Simulation summary

At the rev-vdW-DF2 level, SiC surface species on a TaSi2(10-12) slab with silicon termination shows a net Bader charge on the adsorbate of -1.80 e, a work function change on adsorption (one adsorbate per 1.53 nm²) of -0.05 eV and a highest harmonic wavenumber of the adsorbate of 752 cm-1.
At the rev-vdW-DF2 level, adsorbed Rh(CH2CHCH2)(CO) on Al/Rh-terminated RhAl(110) shows a net Bader charge on the adsorbate of -0.80 e, a work function change on adsorption (one adsorbate per 1.01 nm²) of -0.45 eV and a highest harmonic wavenumber of the adsorbate of 3131 cm-1.
According to rev-vdW-DF2, adsorbed CH3CH(CH3)NC(CH2)NCH(CH3)CH3 on Ni/Si-terminated NiSi(111) has a net Bader charge on the adsorbate of -1.34 e, a work function change on adsorption (one adsorbate per 1.54 nm²) of -0.93 eV and a highest harmonic wavenumber of the adsorbate of 3156 cm-1.
According to rev-vdW-DF2, Ru(C6H6)/Ru(10-11) has a net Bader charge on the adsorbate of -0.44 e, a work function change on adsorption (one adsorbate per 0.93 nm²) of -1.09 eV and a highest harmonic wavenumber of the adsorbate of 3037 cm-1.
At the r2SCAN+rVV10 level, atomic Br adsorbed on hydroxylated anatase TiO2(001), with 4.7 terminal OH per nm² (surface coverage 0.78 /nm²) (remark: the real surface's reconstruction is left out) shows a net Bader charge on the adsorbate of -0.13 e, a vacuum level shift on adsorption of 0.34 eV and a magnitude of the adsorbate's Hirshfeld spin moment of 0.75 μB.
At the r2SCAN+rVV10 level, MeOH adsorbed on aminated monoclinic HfO2(001), with 3.8 bridging NH2 and 3.8 bridging OH per nm² (molecular adsorbate, areal density 0.95 nm⁻²) (remark: the surface is metastable, as it has a lower form) shows a net Bader charge on the adsorbate of 0.00 e and a vacuum level shift on adsorption of -0.51 eV.
At the rev-vdW-DF2 level, Mo(HBr)(NH2)Br on β-Mo2N(001) with both Mo and N atoms in the terminating layer (remark: some starts fell apart, so it may be short-lived) shows a net Bader charge on the adsorbate of -0.44 e, a work function change on adsorption (one adsorbate per 1.08 nm²) of -0.63 eV and a highest harmonic wavenumber of the adsorbate of 3400 cm-1.
According to r2SCAN+rVV10, Hf(OiPr)4 adsorbed on amorphous Si3N4 with 4.3 NH2 and 4.3 NH per nm² (molecular adsorbate, areal density 0.43 nm⁻²) (remark: partly dissociated, with a bond stretched by over 18%; one small patch, and a learned potential made the glass; the surface is metastable, as it has a lower form; a bond of the surface opens) has a net Bader charge on the adsorbate of -0.09 e and a vacuum level shift on adsorption of -0.24 eV.
At the rev-vdW-DF2 level, CCCC surface species on an Al3Ti(110) slab with aluminum termination shows a net Bader charge on the adsorbate of -4.61 e, a work function change on adsorption (one adsorbate per 1.4 nm²) of 0.01 eV and a highest harmonic wavenumber of the adsorbate of 1201 cm-1.
According to r2SCAN+rVV10, Hf(OMe)4 adsorbed on bare θ-TaN(0001), ending in Ta (molecular adsorbate, areal density 1.12 nm⁻²) (remark: partly dissociated, with a bond stretched by over 18%; the surface is metastable, as it has a lower form) has a net Bader charge on the adsorbate of -0.85 e and a work function change on adsorption of -2.15 eV.
At the rev-vdW-DF2 level, CHCHCHCHCHCH adsorbed on Rh(111) shows a net Bader charge on the adsorbate of -0.39 e, a work function change on adsorption (one adsorbate per 1.01 nm²) of -0.97 eV and a highest harmonic wavenumber of the adsorbate of 3042 cm-1.
According to r2SCAN+rVV10, Si(OEt)4 adsorbed on amorphous Al2O3 with 7.2 OH per nm² (molecular adsorbate, areal density 0.45 nm⁻²) (remark: one small patch, and a learned potential made the glass; the surface is metastable, as it has a lower form) has a net Bader charge on the adsorbate of 0.01 e and a vacuum level shift on adsorption of -0.61 eV.
At the r2SCAN+rVV10 level, ethanethiol adsorbed on clean Cu(111) (molecular adsorbate, areal density 1.14 nm⁻²) shows a net Bader charge on the adsorbate of 0.08 e and a work function change on adsorption of -1.08 eV.
At the r2SCAN+rVV10 level, TaCl5/Mo(110), clean surface (molecular adsorbate, areal density 0.89 nm⁻²) (remark: at best metastable, as a reacted form is lower in r2SCAN+rVV10) shows a net Bader charge on the adsorbate of -1.33 e and a work function change on adsorption of 0.67 eV.
According to rev-vdW-DF2, Ir(EtCp) adsorbed on Ir(211) has a net Bader charge on the adsorbate of -0.03 e, a work function change on adsorption (one adsorbate per 1.09 nm²) of -1.16 eV and a highest harmonic wavenumber of the adsorbate of 3112 cm-1.
At the rev-vdW-DF2 level, SiH3SiHSiH3 adsorbed on Si-terminated ZrSi2(021) (axes c < a < b) shows a net Bader charge on the adsorbate of -0.29 e, a work function change on adsorption (one adsorbate per 0.92 nm²) of -0.40 eV and a highest harmonic wavenumber of the adsorbate of 2162 cm-1.